Computed values

DFT (PBEsol) gives Ta₅V (P3̄m1, #164) a volume of 17.0 Å³/atom.

DFT (PBEsol) predicts that cadmium silicon diphosphide chalcopyrite (under biaxial strain of -0.5% in the (001) plane) (remark: without LO-TO splitting) has a maximum zone-center phonon frequency (no LO-TO splitting) of 479 cm^-1.